GaAl3As4 (P-43m)
functional: derived from AMSET without the carriers' screening of phonons (r²SCAN's bands fitted to HSE06's, with spin-orbit coupling), and from the phonons' Boltzmann equation (r²SCAN)
peak n-type ZT at 600 K with the lattice thermal conductivity scaled from 300 K: 0.075

Ge2SeS (P-1)
functional: phonons at Γ and the response to a field (r²SCAN+rVV10)
εs (AMSET input): 18.6
effective polar optical phonon energy: 30 meV

Hf2ZnC (No. 63)
functional: Ziman's formula (on r²SCAN's electron-phonon coupling, with PBEsol's spin-orbit correction)
temperature coefficient of the phonon-limited resistivity at room temperature (r2SCAN, with any spin-orbit correction): 0.384 % per K

CdTe (P63mc), (11-20) surface
functional: r²SCAN
surface formation energy: 0.26 J/m^2